When an O atom (bonded to 1 In, 1 Ga and 1 Zn; 2.63 Å from the defect) at an O vacancy holding two H (charge +2; as one H on metal and a hydroxyl; the missing O was bonded to 2 In and 2 Zn; nearest metals In at 2.0 Å, In at 2.2 Å, Zn at 2.2 Å, Zn at 2.3 Å and Ga at 3.4 Å) in a-InGaZnO4 (low density, 5.24 g/cc) is calculated with r2SCAN (remark: such values missed their lab check; a learned potential made the glass; the sign means little, as η is near 1), the oxygen-17 quadrupolar coupling C_Q is 2.60 MHz and the asymmetry η_Q of the quadrupole coupling tensor is 0.97.